DFT results

O in place of one Ni atom 1.4 Å below the Al-terminated NiAl(100) surface, O relaxes off the site; RPBE on rescaled rev-vdW-DF2 geometries (remark: the same calculation in rev-vdW-DF2 missed its lab check on pure metals; the clean slab may be magnetic); substitutional formation energy (O from H₂O(g) − H₂(g), Ni to ferromagnetic solid Ni) -0.70 eV